Q: What does HSE06 give for interstitial O in a TiN(001)/m-HfO2(010)/TiN(001) stack (distance to the outermost electrode plane 2.1 Å, interface 1, sheet density 9.4×10¹³ cm⁻²) (remark: one site in one model; the defect moves or rebonds away from this site; includes another atom's leaving its site; includes a wider rearrangement of the stack; not checked against measurements)?
A: The ΔEf at the gate-electrode Fermi level, O2 molecules as reference is -5.86 eV.